ordered CaMgAu2Al0.5Ga0.5 (space group C222) was studied in DFT (PBEsol), where its theoretical band gap equals 0.00 eV. Within BEEF-vdW, Sc3Hf (space group Immm) is found to have a DOS within ~0.4 eV of EF of 1.578 states/eV per atom. MgS (space group P42/mnm) was studied in HSE06+BSE, where its RI at 589 nm (incl. excitons) equals 2.197. When MgS (B1, Fm-3m) is measured, the refractive index is 2.271 (at 589 nm). InGa2SbAs4 (space group Pmm2) was studied in MACE-MPA-0 (machine-learned potential), where its lowest q = 0 optical phonon frequency ν_opt (minus sign if imaginary) equals 23.40 cm^-1.